First-principles data

Calculations on the point defect Fe_i in germanium-I (at the measured lattice, charge +1, spin 3/2, about C3v symmetry, nucleus: Ge with 4 Ge at 2.45 to 2.53 Å and 1 Fe at 2.79 Å, 2.79 Å from the atom with the most spin, mean of 3 alike) with DFT-HSE06 (remark: the isotropic part lacks core polarization) yield a ⁷³Ge principal hyperfine coupling constant of smallest magnitude of -3.18 MHz, a ⁷³Ge hyperfine principal value A2 (ordered by magnitude) of -3.49 MHz and a largest-magnitude principal value of the ⁷³Ge hyperfine tensor of -4.59 MHz.
Calculations on Cd on Ge's site in rutile GeO2 in P42/mnm (charge 0, spin 1, about D2h symmetry, nucleus: Ge with 6 O at 1.84 to 1.93 Å, 2.94 Å from the atom with the most spin, mean of 2 alike) with DFT-HSE06 (remark: the isotropic part lacks core polarization) yield a ⁷³Ge principal hyperfine coupling constant of smallest magnitude of 7.31 MHz, a ⁷³Ge hyperfine principal value A2 (ordered by magnitude) of 7.35 MHz and a largest-magnitude principal value of the ⁷³Ge hyperfine tensor of 7.36 MHz.
With DFT-HSE06, we obtain for the Ge_C–V_C pair in cubic diamond (carbon) (charge +1, spin 1/2, about C2h symmetry, nucleus: Ge with 6 C at 2.02 to 2.04 Å, part of the defect, 2.02 Å from the atom with the most spin) (remark: the isotropic part lacks core polarization) a ⁷³Ge principal hyperfine coupling constant of smallest magnitude of 59.7 MHz, a ⁷³Ge hyperfine principal value A2 (ordered by magnitude) of 62.4 MHz and a largest-magnitude principal value of the ⁷³Ge hyperfine tensor of 63.4 MHz.
Calculations on the F_O–Ge_La pair in A-lanthanum oxide (charge -1, spin 1/2, on the O site with 4 La at a mean 2.39 Å, about C1 symmetry, nucleus: Ge with 2 O at 1.93 to 1.99 Å and 1 La at 3.24 Å, part of the defect and with the most spin) with DFT-HSE06 (remark: this charge is never the stable one; the isotropic part lacks core polarization) yield a ⁷³Ge principal hyperfine coupling constant of smallest magnitude of -9.05 MHz, a ⁷³Ge hyperfine principal value A2 (ordered by magnitude) of 69.3 MHz and a largest-magnitude principal value of the ⁷³Ge hyperfine tensor of 71.8 MHz.
Calculations on the Ge_Al–Li_Al pair in wurtzite aluminum nitride (charge 0, spin 1/2, about Cs symmetry, nucleus: Ge with 4 N at 1.82 to 1.89 Å, part of the defect, 4.93 Å from the atom with the most spin) with DFT-HSE06 (remark: the isotropic part lacks core polarization) yield a ⁷³Ge principal hyperfine coupling constant of smallest magnitude of -0.02 MHz, a ⁷³Ge hyperfine principal value A2 (ordered by magnitude) of -0.05 MHz and a largest-magnitude principal value of the ⁷³Ge hyperfine tensor of -0.36 MHz.